compound; symmetry; theory; result
Hf4RhIr2; R-3m; r2SCAN meta-GGA; "mean Bader basin volume (Hf) 14.2 Å³; mean Bader basin volume (Rh) 19.6 Å³; mean Bader basin volume (Ir) 28.6 Å³"
manganese cobalt germanide (Mn5Co6Ge); Immm; r2SCAN meta-GGA; "mean Bader basin volume (Mn) 10.4 Å³; mean Bader basin volume (Co) 12.1 Å³; mean Bader basin volume (Ge) 13.2 Å³"